Calculated properties

r2SCAN molecular dynamics predicts that the recoil ejection of HfCl2 from the surface of monoclinic HfO₂(-111), starting from the bare surface, with 2 Cl put in place of O at 5.3 per nm² (Hf at z_top − 5.73 Å (z_top = highest atom), HfCl₂ kicked as one unit along the outward normal with its shared ligands, bonded to the surface via 4 Hf-O and 2 Cl-Hf, A = 1.31 nm², T = 0 K, 19.99 eV recoil, single trajectory) (remark: may be off, as the trajectory didn't conserve energy well) has a potential energy change at 363.38 fs of 13.53 eV, a potential energy change at 404.12 fs of 14.02 eV, a potential energy change at 448.19 fs of 13.82 eV and a potential energy change at 492.64 fs of 12.16 eV.